Task: estimate the DFT-LDA result for 6L MoS2 with layer sequence AbA–BcB–AbA–CaC–AbA–BcB (bottom to top) (stacking listed bottom to top, anions in uppercase) (remark: not checked against measurements).
Answer: mean electrostatic potential at layer 2's atoms minus layer 1's (from the bottom) -66.6 mV, mean electrostatic potential at layer 3's atoms minus layer 2's (from the bottom) 79.8 mV, mean electrostatic potential at layer 4's atoms minus layer 3's (from the bottom) 80.8 mV, mean electrostatic potential at layer 5's atoms minus layer 4's (from the bottom) -80.9 mV and mean electrostatic potential at layer 6's atoms minus layer 5's (from the bottom) -96.6 mV

Task: estimate the rev-vdW-DF2 result for a 5-layer stack of InSe in AbbA BccB CaaC AbbA CaaC stacking (stacking listed bottom to top, anions in uppercase) (remark: not checked against measurements).
Answer: mean electrostatic potential at layer 2's atoms minus layer 1's (from the bottom) 14.0 mV, mean electrostatic potential at layer 3's atoms minus layer 2's (from the bottom) -3.7 mV, mean electrostatic potential at layer 4's atoms minus layer 3's (from the bottom) -10.8 mV and mean electrostatic potential at layer 5's atoms minus layer 4's (from the bottom) -9.8 mV

Q: What does r2SCAN+rVV10 give for a 5-layer stack of H-MoTe2 in AbA BcB CaC BcB CaC stacking (stacking listed bottom to top, anions in uppercase) (remark: not checked against measurements)?
A: The mean electrostatic potential at layer 2's atoms minus layer 1's (from the bottom) is -45.4 mV, the electron transfer upward from layer 1 to layer 2 is 1.45 ×10¹² cm⁻², the mean electrostatic potential at layer 3's atoms minus layer 2's (from the bottom) is -50.5 mV, the electron transfer upward from layer 2 to layer 3 is 1.58 ×10¹² cm⁻², the mean electrostatic potential at layer 4's atoms minus layer 3's (from the bottom) is 47.9 mV and the electron transfer upward from layer 3 to layer 4 is -1.58 ×10¹² cm⁻².